{"compound": "Y4C4Te", "space_group": "P-1", "method": "r2SCAN+rVV10", "magnetization M [Bohr magnetons per atom]": 0.0}
{"compound": "CsNaSiAs2", "space_group": "Cmme", "method": "r2SCAN+rVV10", "magnetization M [Bohr magnetons per atom]": 0.0}
{"compound": "NaCa12BiSn4Te18", "space_group": "P4/mmm", "method": "r²SCAN", "magnetization M [Bohr magnetons per atom]": 0.0}
{"compound": "BaHf2SnS6", "space_group": "Pmc21", "method": "r2SCAN+rVV10", "magnetization M [Bohr magnetons per atom]": 0.0}
{"compound": "BiRuO4", "space_group": "P21/c", "method": "r²SCAN", "magnetization M [Bohr magnetons per atom]": 0.0}
{"compound": "Bi2O2(SO4)", "space_group": "C2/c", "method": "r2SCAN+rVV10", "magnetization M [Bohr magnetons per atom]": 0.0}
{"compound": "Mg2GaPN4", "space_group": "Pmn21", "method": "HSE", "magnetization M [Bohr magnetons per atom]": 0.0}
{"compound": "Sc3SbSe2", "space_group": "C2/c", "method": "r²SCAN", "magnetization M [Bohr magnetons per atom]": 0.0}